Calculated properties

CaYAuSn(110) surface in F-43m, #216, 10.3 Å thick film
functional: DFT (r2SCAN)
work function: 3.35 eV

Ti7Ni6(10-11) surface in R-3m, #166, 12.3 Å thick film
functional: hybrid DFT (HSE06)
work function: 3.90 eV

CaSn2 in R-3m, (11-20) surface, 4.4 Å film
functional: DFT (LDA)
work function: 3.28 eV

SrAg5In(100) surface in I-4m2, #119, 3.6 Å thick film
functional: DFT (r2SCAN)
work function: 4.26 eV

RuRh2Pt(100) surface in I4/mmm, #139, 5.7 Å thick film
functional: r2SCAN+SOC
work function: 5.04 eV

CaAg4Zn2 in I4/mmm, (101) surface, 12.5 Å film
functional: DFT (r2SCAN)
work function: 4.17 eV

RuNi in P3m1, (11-20) surface, 6.6 Å film
functional: hybrid DFT (HSE06)
work function: 4.48 eV

Ti2InS(11-20) surface in R3m, #160, 10.0 Å thick film
functional: BEEF-vdW
work function: 3.83 eV

RuSbAs(001) surface in P2_1/c, #14, 11.4 Å thick film
functional: DFT-PBEsol
work function: 4.62 eV

Ti2WGe2(101) surface in P4/mbm, #127, 12.3 Å thick film
functional: BEEF-vdW
work function: 4.19 eV

CoSe2(001) surface in C2/m, #12, 8.0 Å thick film
functional: hybrid DFT (HSE06)
work function: 5.16 eV

MgTi4O8(001) surface in F-43m, #216, 4.2 Å thick film
functional: DFT (r2SCAN)
work function: 3.15 eV

ZrPtSi(10-10) surface in P-62m, #189, 9.5 Å thick film
functional: hybrid DFT (HSE06)
work function: 4.33 eV

Ta2NbWC2(11-20) surface in P3m1, #156, 9.3 Å thick film
functional: r2SCAN+SOC
work function: 3.70 eV

ScMoO2(10-10) surface in R-3m, #166, 4.4 Å thick film
functional: DFT (LDA)
work function: 4.31 eV

MgScNi, (001) surface slab, about 8 Å thick, orientation given in the ordered crystal's axes, with indium in place of the outermost magnesium
functional: DFT (r2SCAN)
work function: 3.75 eV

La2IrPd(010) surface in Amm2, #38, 7.9 Å thick film
functional: mBEEF
work function: 2.73 eV

Ca3Zn2Si4(001) surface in C2/m, #12, 16.2 Å thick film
functional: DFT-PBEsol
work function: 4.14 eV

Hf2TiSe4Te2 in Cm, #8, two-dimensional (2D) nanosheet, 2L
functional: MS-B86bl
work function: 4.89 eV

TaPd2Cu(100) surface in I4/mmm, #139, 3.8 Å thick film
functional: hybrid DFT (HSE06)
work function: 4.95 eV

Nb8W(110) surface in I4/mmm, #139, 6.9 Å thick film
functional: r2SCAN+SOC
work function: 4.65 eV

BaLaAu2Sn2(11-20) surface in P-3m1, #164, 4.8 Å thick film
functional: hybrid DFT (HSE06)
work function: 3.32 eV